Simulation summary

Q: What does RPBE give for the Σ33(441)[1-10] STGB in an fcc aluminum bicrystal (remark: the same calculation in r2SCAN missed its lab check)?
A: The grain boundary energy is 0.451 J m⁻².

Q: What does DFT (r2SCAN) give for the Σ19 (116)[1-10] symmetric tilt grain boundary in diamond-cubic Si (remark: not checked against measurements; a lower structure may exist; may depend on the cell's size)?
A: The grain boundary energy is 0.933 J m⁻² and the grain-boundary free volume per unit area is 0.23 angstrom.

Task: estimate the DFT (r2SCAN) result for the Σ55 (756)[11-2] symmetric tilt grain boundary in bcc Ta (remark: this method missed its lab check).
Answer: grain boundary energy 1.468 J m⁻² and interface excess volume per area 0.12 angstrom

Q: What does RPBE give for the (532)[-111] Σ19 symmetric tilt GB in CsCl-structured RuAl (remark: not checked against measurements; may depend on the cell's size)?
A: The grain boundary energy is 1.299 J m⁻².

Task: estimate the RPBE result for the Σ5 (740)_1/(810)_2 ATGB (rotation axis [001]) in FCC Rh (remark: the same calculation in r2SCAN missed its lab check).
Answer: grain boundary energy 1.402 J m⁻²

Task: estimate the DFT-PBEsol result for the Σ73 (830)[001] symmetric tilt grain boundary in fcc Ir (remark: the same calculation in r2SCAN missed its lab check).
Answer: grain boundary energy 2.045 J m⁻²

Task: estimate the DFT-PBEsol result for the Σ59 (7-13)[11-2] symmetric tilt grain boundary in fcc Cu (remark: the same calculation in r2SCAN missed its lab check).
Answer: grain boundary energy 1.070 J m⁻²

Task: estimate the DFT (r2SCAN) result for the Σ7 (41-50)[0001] symmetric tilt grain boundary in hcp Hf (remark: this method missed its lab check; a lower structure may exist; may depend on the cell's size; the boundary is a wide layer).
Answer: grain boundary energy 0.770 J m⁻² and grain-boundary free volume per unit area 0.14 angstrom

Q: What does RPBE give for the Σ41 (443)[1-10] symmetric tilt grain boundary in CsCl-type RhAl (remark: not checked against measurements; a lower structure may exist)?
A: The grain boundary energy is 1.426 J m⁻².

Task: estimate the DFT-PBEsol result for the Σ55 (9-52)[11-2] symmetric tilt grain boundary in bcc Mo (remark: the same calculation in r2SCAN missed its lab check).
Answer: grain boundary energy 2.174 J m⁻²

Q: What does hybrid DFT (HSE06) give for the [1-10] asymmetric tilt Σ3 (771)/(113) GB of C (diamond structure) (remark: not checked against measurements; a lower structure may exist; may depend on the cell's size)?
A: The grain boundary energy is 2.326 J m⁻².

Q: What does RPBE give for the (212) twin boundary in C11b MoSi2 (remark: not checked against measurements)?
A: The grain boundary energy is 1.877 J m⁻².

Task: estimate the DFT (r2SCAN) result for an hcp Ru bicrystal interface, asymmetric 68° grain boundary, plane pair (-2 1 1 3)/(-2 1 1 -8) (remark: not checked against measurements).
Answer: grain boundary energy 2.13 J m⁻²

Task: estimate the RPBE result for the asymmetric 43.2° grain boundary (5 -8 4)/(-10 -2 1) (Σ35) in CsCl-type IrAl (remark: not checked against measurements).
Answer: grain boundary energy 1.37 J m⁻²

Q: What does RPBE give for the W (bcc) Sigma 19 (116)/[1-10] symmetric tilt boundary (remark: the same calculation in r2SCAN missed its lab check)?
A: The grain boundary energy is 2.435 J m⁻².

Q: What does DFT (r2SCAN) give for a (31-41) twin in TaN (WC prototype) (remark: not checked against measurements)?
A: The grain boundary energy is 3.189 J m⁻² and the grain-boundary free volume per unit area is 0.61 angstrom.